According to r²SCAN, an O atom (neighbours Ga at 1.93 Å (which has 4 O), Ga at 1.99 Å (5 O), Zn at 2.11 Å (5 O), In at 2.17 Å (3 O); 3.02 Å from the defect) at an O vacancy holding one H (charge 0; as H on metal; the missing O was bonded to 1 In and 3 Zn; nearest metals In at 1.6 Å, Zn at 2.2 Å, Zn at 2.3 Å, Zn at 3.0 Å and In at 3.2 Å) in amorphous InGaZnO4 (remark: not checked against measurements; a learned potential made the glass; it may ionize in a larger cell; this form is never the stable one in HSE06) has a one-third of the trace of the ¹⁷O hyperfine tensor of -44.0 MHz, a smallest-magnitude ¹⁷O A-tensor principal component of -36.2 MHz, a principal ¹⁷O HFCC (middle in magnitude) of -36.3 MHz and a ¹⁷O hyperfine tensor eigenvalue of greatest magnitude of -59.5 MHz.
At the HSE06 on r2SCAN geometries level, an O atom (neighbours In at 2.07 Å (which has 5 O), In at 2.09 Å (6 O), In at 2.14 Å (5 O); 3.36 Å from the defect) at an O vacancy (charge +1; the missing O was bonded to 1 In and 2 Ga; nearest metals Ga at 1.7 Å, In at 2.1 Å, Ga at 2.1 Å, Ga at 3.2 Å and In at 3.2 Å) in a-InGaO (In:Ga = 3:1) (remark: not checked against measurements; a learned potential made the glass; this form is never the stable one in HSE06) shows a one-third of the trace of the ¹⁷O hyperfine tensor of -49.2 MHz, a smallest-magnitude ¹⁷O A-tensor principal component of -38.1 MHz, a principal ¹⁷O HFCC (middle in magnitude) of -38.5 MHz and a ¹⁷O hyperfine tensor eigenvalue of greatest magnitude of -71.0 MHz.
According to r²SCAN, an O atom (neighbours Ga at 1.87 Å (which has 3 O), Ga at 1.89 Å (4 O), In at 2.21 Å (5 O); 2.8 Å from the defect) at an O vacancy (charge +1; the missing O was bonded to 3 Ga; nearest metals Ga at 1.7 Å, Ga at 2.1 Å, Ga at 2.4 Å, Ga at 3.4 Å and In at 3.6 Å) in amorphous 1:4:1 indium-gallium-zinc oxide (remark: not checked against measurements; a learned potential made the glass; this form is never the stable one in HSE06) has a one-third of the trace of the ¹⁷O hyperfine tensor of -41.6 MHz, a smallest-magnitude ¹⁷O A-tensor principal component of -34.9 MHz, a principal ¹⁷O HFCC (middle in magnitude) of -35.0 MHz and a ¹⁷O hyperfine tensor eigenvalue of greatest magnitude of -55.0 MHz.
At the LAK on r2SCAN geometries level, an O atom (neighbours Ga at 1.85 Å (which has 5 O), Ga at 1.86 Å (5 O), Zn at 1.99 Å (4 O); 2.82 Å from the defect) at an O vacancy (charge +1; the missing O was bonded to 2 Ga and 2 Zn; nearest metals Ga at 1.8 Å, Zn at 2.0 Å, Zn at 2.2 Å, Ga at 2.3 Å and Ga at 3.2 Å) in a-GaZnO (Ga:Zn = 5:1) (remark: not checked against measurements; a learned potential made the glass; this form is never the stable one in HSE06) shows a one-third of the trace of the ¹⁷O hyperfine tensor of -97.0 MHz, a smallest-magnitude ¹⁷O A-tensor principal component of -83.0 MHz, a principal ¹⁷O HFCC (middle in magnitude) of -83.0 MHz and a ¹⁷O hyperfine tensor eigenvalue of greatest magnitude of -124 MHz.
At the r²SCAN level, an O atom (neighbours Ga at 1.81 Å (which has 3 O), Ga at 2.08 Å (5 O), In at 2.28 Å (6 O), In at 2.62 Å (6 O); 2.88 Å from the defect) at an O vacancy (charge +1; the missing O was bonded to 2 In and 1 Ga; nearest metals Ga at 1.8 Å, In at 2.2 Å, In at 2.6 Å, In at 3.2 Å and In at 3.4 Å) in a-InGaO (In:Ga = 2:1) (remark: not checked against measurements; a learned potential made the glass; it may ionize in a larger cell; this form is never the stable one in HSE06) shows a one-third of the trace of the ¹⁷O hyperfine tensor of -38.7 MHz, a smallest-magnitude ¹⁷O A-tensor principal component of -28.1 MHz, a principal ¹⁷O HFCC (middle in magnitude) of -28.5 MHz and a ¹⁷O hyperfine tensor eigenvalue of greatest magnitude of -59.5 MHz.
At the r²SCAN level, an O atom (neighbours Zn at 1.96 Å (which has 4 O), In at 2.04 Å (5 O), In at 2.10 Å (6 O); 2.44 Å from the defect) at interstitial H (charge 0; as H on metal; nearest metals Zn at 1.7 Å, In at 2.6 Å, In at 2.7 Å, Zn at 3.0 Å and Ga at 3.0 Å) in amorphous 3:1:2 indium-gallium-zinc oxide (remark: a learned potential made the glass; the structure isn't a minimum in HSE06; this form is never the stable one in HSE06) shows a one-third of the trace of the ¹⁷O hyperfine tensor of -55.3 MHz, a smallest-magnitude ¹⁷O A-tensor principal component of -39.8 MHz, a principal ¹⁷O HFCC (middle in magnitude) of -40.1 MHz and a ¹⁷O hyperfine tensor eigenvalue of greatest magnitude of -86.0 MHz.
According to LAK on r2SCAN geometries, an O atom (neighbours Ga at 1.82 Å (which has 3 O), In at 2.08 Å (5 O), In at 2.19 Å (6 O); 2.92 Å from the defect) at an O vacancy (charge +1; the missing O was bonded to 1 In, 1 Ga and 1 Zn; nearest metals Ga at 1.6 Å, Zn at 1.7 Å, In at 2.3 Å, Zn at 3.4 Å and In at 3.5 Å) in amorphous 5:1:3 indium-gallium-zinc oxide (remark: not checked against measurements; a learned potential made the glass; it may ionize in a larger cell; this form is never the stable one in HSE06) has a one-third of the trace of the ¹⁷O hyperfine tensor of -56.1 MHz, a smallest-magnitude ¹⁷O A-tensor principal component of -44.4 MHz, a principal ¹⁷O HFCC (middle in magnitude) of -44.8 MHz and a ¹⁷O hyperfine tensor eigenvalue of greatest magnitude of -79.2 MHz.
According to LAK on r2SCAN geometries, an O atom (neighbours Ga at 1.81 Å (which has 4 O), In at 2.18 Å (5 O), In at 2.18 Å (6 O); 2.78 Å from the defect) at an O vacancy (charge +1; the missing O was bonded to 1 In, 1 Ga and 1 Zn; nearest metals In at 1.9 Å, Zn at 2.0 Å, Ga at 2.7 Å, Zn at 3.4 Å and Ga at 3.5 Å) in amorphous 1:2:1 indium-gallium-zinc oxide (remark: not checked against measurements; a learned potential made the glass; it may ionize in a larger cell; this form is never the stable one in HSE06) has a one-third of the trace of the ¹⁷O hyperfine tensor of -48.6 MHz, a smallest-magnitude ¹⁷O A-tensor principal component of -41.8 MHz, a principal ¹⁷O HFCC (middle in magnitude) of -41.9 MHz and a ¹⁷O hyperfine tensor eigenvalue of greatest magnitude of -62.2 MHz.
At the LAK on r2SCAN geometries level, an O atom (neighbours Ga at 1.85 Å (which has 4 O), Zn at 1.93 Å (3 O), Zn at 2.07 Å (4 O), Zn at 2.14 Å (4 O); 2.88 Å from the defect) at interstitial H (charge 0; as H on metal; nearest metals Zn at 1.7 Å, Zn at 1.9 Å, Ga at 3.1 Å, Zn at 3.4 Å and Ga at 3.6 Å) in a-GaZnO (Ga:Zn = 1:1) (remark: a learned potential made the glass; the structure isn't a minimum in HSE06; this form is never the stable one in HSE06) shows a one-third of the trace of the ¹⁷O hyperfine tensor of -16.3 MHz, a smallest-magnitude ¹⁷O A-tensor principal component of -6.7 MHz, a principal ¹⁷O HFCC (middle in magnitude) of -7.0 MHz and a ¹⁷O hyperfine tensor eigenvalue of greatest magnitude of -35.2 MHz.
At the r²SCAN level, an O atom (neighbours Zn at 1.88 Å (which has 4 O), Zn at 1.98 Å (4 O), Ga at 2.09 Å (4 O), Zn at 2.10 Å (4 O); 3.03 Å from the defect) at an O vacancy (charge +1; the missing O was bonded to 1 Ga and 3 Zn; nearest metals Ga at 1.9 Å, Zn at 2.2 Å, Zn at 2.3 Å, Zn at 2.5 Å and Zn at 3.5 Å) in a-GaZnO (Ga:Zn = 1:2) (remark: not checked against measurements; a learned potential made the glass; it may ionize in a larger cell; this form is never the stable one in HSE06) shows a one-third of the trace of the ¹⁷O hyperfine tensor of -90.0 MHz, a smallest-magnitude ¹⁷O A-tensor principal component of -82.0 MHz, a principal ¹⁷O HFCC (middle in magnitude) of -82.0 MHz and a ¹⁷O hyperfine tensor eigenvalue of greatest magnitude of -106 MHz.
At the HSE06 on r2SCAN geometries level, an O atom (neighbours Ga at 1.85 Å (which has 3 O), Ga at 1.87 Å (5 O), Ga at 1.99 Å (6 O); 2.9 Å from the defect) at an O vacancy holding one H (charge 0; as H on metal; the missing O was bonded to 3 Ga; nearest metals Ga at 1.6 Å, Ga at 1.8 Å, Ga at 2.0 Å, Ga at 3.2 Å and Ga at 3.4 Å) in amorphous Ga2O3 (remark: not checked against measurements; a learned potential made the glass; this form is never the stable one in HSE06) shows a one-third of the trace of the ¹⁷O hyperfine tensor of -49.1 MHz, a smallest-magnitude ¹⁷O A-tensor principal component of -36.9 MHz, a principal ¹⁷O HFCC (middle in magnitude) of -36.9 MHz and a ¹⁷O hyperfine tensor eigenvalue of greatest magnitude of -73.4 MHz.
At the HSE06 on r2SCAN geometries level, an O atom (neighbours Ga at 1.97 Å (which has 5 O), Zn at 1.97 Å (4 O), In at 2.07 Å (4 O), In at 2.56 Å (4 O); 2.75 Å from the defect) at an O vacancy (charge +1; the missing O was bonded to 3 In and 1 Zn; nearest metals Zn at 1.9 Å, In at 2.0 Å, In at 2.4 Å, In at 2.7 Å and Zn at 3.5 Å) in amorphous In-Ga-Zn oxide (In:Ga:Zn = 2:1:1) (remark: not checked against measurements; a learned potential made the glass; this form is never the stable one in HSE06) shows a one-third of the trace of the ¹⁷O hyperfine tensor of -46.5 MHz, a smallest-magnitude ¹⁷O A-tensor principal component of -32.3 MHz, a principal ¹⁷O HFCC (middle in magnitude) of -33.2 MHz and a ¹⁷O hyperfine tensor eigenvalue of greatest magnitude of -74.2 MHz.
According to LAK on r2SCAN geometries, an O atom (neighbours Ga at 1.81 Å (which has 3 O), Ga at 1.83 Å (3 O), Zn at 2.04 Å (4 O); 2.63 Å from the defect) at an O vacancy holding one H (charge 0; as H on metal; the missing O was bonded to 1 Ga and 3 Zn; nearest metals Ga at 1.8 Å, Zn at 1.9 Å, Zn at 2.2 Å, Zn at 2.7 Å and Zn at 3.3 Å) in amorphous In-Ga-Zn oxide (In:Ga:Zn = 1:3:6) (remark: not checked against measurements; a learned potential made the glass; this form is never the stable one in HSE06) has a one-third of the trace of the ¹⁷O hyperfine tensor of -40.7 MHz, a smallest-magnitude ¹⁷O A-tensor principal component of -29.2 MHz, a principal ¹⁷O HFCC (middle in magnitude) of -29.3 MHz and a ¹⁷O hyperfine tensor eigenvalue of greatest magnitude of -63.7 MHz.
At the LAK on r2SCAN geometries level, an O atom (neighbours In at 2.13 Å (which has 4 O), In at 2.28 Å (6 O), In at 2.31 Å (6 O), In at 2.35 Å (5 O); 2.76 Å from the defect) at an O vacancy (charge +1; the missing O was bonded to 2 In and 2 Zn; nearest metals Zn at 2.0 Å, In at 2.1 Å, In at 2.3 Å, Zn at 2.4 Å and In at 3.2 Å) in amorphous 1:1:2 indium-gallium-zinc oxide (remark: not checked against measurements; a learned potential made the glass; this form is never the stable one in HSE06) shows a one-third of the trace of the ¹⁷O hyperfine tensor of -56.8 MHz, a smallest-magnitude ¹⁷O A-tensor principal component of -47.9 MHz, a principal ¹⁷O HFCC (middle in magnitude) of -48.1 MHz and a ¹⁷O hyperfine tensor eigenvalue of greatest magnitude of -74.4 MHz.
At the LAK on r2SCAN geometries level, an O atom (neighbours Ga at 1.94 Å (which has 5 O), In at 2.04 Å (3 O), In at 2.29 Å (7 O); 4.13 Å from the defect) at an O vacancy (charge +1; the missing O was bonded to 1 In and 2 Ga; nearest metals Ga at 1.5 Å, Ga at 2.1 Å, In at 2.2 Å, Ga at 3.4 Å and Ga at 3.4 Å) in a-InGaO (In:Ga = 1:2) (remark: not checked against measurements; a learned potential made the glass; this form is never the stable one in HSE06) shows a one-third of the trace of the ¹⁷O hyperfine tensor of -15.0 MHz, a smallest-magnitude ¹⁷O A-tensor principal component of -3.8 MHz, a principal ¹⁷O HFCC (middle in magnitude) of -4.7 MHz and a ¹⁷O hyperfine tensor eigenvalue of greatest magnitude of -36.5 MHz.
According to HSE06 on r2SCAN geometries, an O atom (neighbours Ga at 1.86 Å (which has 3 O), Ga at 1.88 Å (4 O), Zn at 1.96 Å (4 O); 2.74 Å from the defect) at an O vacancy holding one H (charge 0; as H on metal; the missing O was bonded to 1 Ga and 3 Zn; nearest metals Zn at 1.4 Å, Ga at 1.8 Å, Ga at 3.2 Å, Zn at 3.4 Å and Ga at 3.6 Å) in amorphous 1:3:2 indium-gallium-zinc oxide (remark: not checked against measurements; a learned potential made the glass; this form is never the stable one in HSE06) has a one-third of the trace of the ¹⁷O hyperfine tensor of -54.1 MHz, a smallest-magnitude ¹⁷O A-tensor principal component of -43.6 MHz, a principal ¹⁷O HFCC (middle in magnitude) of -44.0 MHz and a ¹⁷O hyperfine tensor eigenvalue of greatest magnitude of -74.6 MHz.
According to HSE06 on r2SCAN geometries, an O atom (neighbours Zn at 1.86 Å (which has 4 O), Zn at 1.89 Å (4 O), In at 2.05 Å (3 O); 3.53 Å from the defect) at an O vacancy (charge +1; the missing O was bonded to 2 In and 2 Zn; nearest metals In at 2.0 Å, Zn at 2.1 Å, In at 2.2 Å, Zn at 2.6 Å and Ga at 3.6 Å) in amorphous 5:1:6 indium-gallium-zinc oxide (remark: not checked against measurements; a learned potential made the glass; this form is never the stable one in HSE06) has a one-third of the trace of the ¹⁷O hyperfine tensor of -22.0 MHz, a smallest-magnitude ¹⁷O A-tensor principal component of -12.4 MHz, a principal ¹⁷O HFCC (middle in magnitude) of -12.7 MHz and a ¹⁷O hyperfine tensor eigenvalue of greatest magnitude of -40.7 MHz.
At the HSE06 on r2SCAN geometries level, an O atom (neighbours Ga at 1.89 Å (which has 3 O), Ga at 1.92 Å (4 O), Ga at 1.92 Å (4 O); 2.55 Å from the defect) at an O vacancy (charge +1; the missing O was bonded to 2 Ga and 1 Zn; nearest metals Ga at 1.4 Å, Ga at 1.8 Å, Zn at 2.6 Å, Ga at 3.5 Å and Zn at 3.6 Å) in a-GaZnO (Ga:Zn = 2:1) (remark: not checked against measurements; a learned potential made the glass; this form is never the stable one in HSE06) shows a one-third of the trace of the ¹⁷O hyperfine tensor of -47.8 MHz, a smallest-magnitude ¹⁷O A-tensor principal component of -35.9 MHz, a principal ¹⁷O HFCC (middle in magnitude) of -36.1 MHz and a ¹⁷O hyperfine tensor eigenvalue of greatest magnitude of -71.4 MHz.
According to HSE06 on r2SCAN geometries, an O atom (neighbours Ga at 1.80 Å (which has 3 O), Zn at 1.94 Å (4 O), Zn at 2.00 Å (5 O); 3.05 Å from the defect) at an O vacancy (charge +1; the missing O was bonded to 2 Ga and 1 Zn; nearest metals Ga at 1.4 Å, Ga at 1.7 Å, Zn at 2.6 Å, Zn at 3.1 Å and Zn at 3.2 Å) in a-GaZnO (Ga:Zn = 1:5) (remark: not checked against measurements; a learned potential made the glass; the structure isn't a minimum in HSE06; this form is never the stable one in HSE06) has a one-third of the trace of the ¹⁷O hyperfine tensor of -16.6 MHz, a smallest-magnitude ¹⁷O A-tensor principal component of -3.7 MHz, a principal ¹⁷O HFCC (middle in magnitude) of -3.9 MHz and a ¹⁷O hyperfine tensor eigenvalue of greatest magnitude of -42.3 MHz.
At the r²SCAN level, an O atom (neighbours Zn at 1.97 Å (which has 4 O), Zn at 1.99 Å (4 O), Zn at 2.00 Å (4 O), Zn at 2.17 Å (5 O); 2.41 Å from the defect) at interstitial H (charge 0; as H on metal; nearest metals Zn at 1.8 Å, Zn at 1.8 Å, Zn at 2.4 Å, Zn at 3.0 Å and Zn at 3.1 Å) in amorphous In-Zn oxide (In:Zn = 1:3) (remark: a learned potential made the glass; the structure isn't a minimum in HSE06; this form is never the stable one in HSE06) shows a one-third of the trace of the ¹⁷O hyperfine tensor of -29.5 MHz, a smallest-magnitude ¹⁷O A-tensor principal component of -0.8 MHz, a principal ¹⁷O HFCC (middle in magnitude) of -1.0 MHz and a ¹⁷O hyperfine tensor eigenvalue of greatest magnitude of -86.6 MHz.
According to HSE06 on r2SCAN geometries, an O atom (neighbours Ga at 1.87 Å (which has 4 O), Zn at 1.99 Å (4 O), In at 2.16 Å (6 O); 2.61 Å from the defect) at interstitial H (charge 0; as H on metal; nearest metals Zn at 1.7 Å, Zn at 2.8 Å, Ga at 2.9 Å, In at 3.2 Å and In at 3.3 Å) in amorphous 2:1:2 indium-gallium-zinc oxide (remark: a learned potential made the glass; the structure isn't a minimum in HSE06; this form is never the stable one in HSE06) has a one-third of the trace of the ¹⁷O hyperfine tensor of -27.1 MHz, a smallest-magnitude ¹⁷O A-tensor principal component of -13.4 MHz, a principal ¹⁷O HFCC (middle in magnitude) of -13.5 MHz and a ¹⁷O hyperfine tensor eigenvalue of greatest magnitude of -54.6 MHz.
According to r²SCAN, an O atom (neighbours In at 2.11 Å (which has 6 O), In at 2.15 Å (5 O), In at 2.19 Å (6 O), Zn at 2.20 Å (5 O); 3.28 Å from the defect) at an O vacancy (charge +1; the missing O was bonded to 2 In and 2 Ga; nearest metals In at 2.1 Å, Ga at 2.3 Å, In at 2.3 Å, Ga at 2.4 Å and In at 3.0 Å) in amorphous In-Ga-Zn oxide (In:Ga:Zn = 3:2:1) (remark: not checked against measurements; a learned potential made the glass; it may ionize in a larger cell; this form is never the stable one in HSE06) has a one-third of the trace of the ¹⁷O hyperfine tensor of -66.4 MHz, a smallest-magnitude ¹⁷O A-tensor principal component of -60.1 MHz, a principal ¹⁷O HFCC (middle in magnitude) of -60.7 MHz and a ¹⁷O hyperfine tensor eigenvalue of greatest magnitude of -78.3 MHz.